Calculations on Ga on Zr's site next to Ge on Zr's site in monoclinic ZrO2 (P21/c) (charge 0, spin 1/2, about C1 symmetry, nucleus: Zr with 7 O at 2.07 to 2.24 Å, 3.89 Å from the atom with the most spin) with PBEsol on HSE06 geometries (remark: a lower, rearranged state exists; the isotropic part lacks core polarization) yield a ⁹¹Zr dipolar hyperfine term T (A∥ = a$_{iso}$ + 2T) of -1.23 MHz.